Task: estimate the r²SCAN result for a PbGe12Si11O48(01-1) slab (space group P1).
Answer: surface energy 1.2 J m-2

Q: What does r2SCAN+U give for a Ba2MnO3(010) slab (space group C2/c)?
A: The surface energy is 0.7 J m-2.

Task: estimate the r²SCAN result for a Ta3GaSi5(20-1) slab (space group C2).
Answer: surface energy 2.1 J m-2

Q: What does r²SCAN give for a TlAgCd2Se4(102) slab (space group I-42m)?
A: The surface energy is 0.3 J m-2.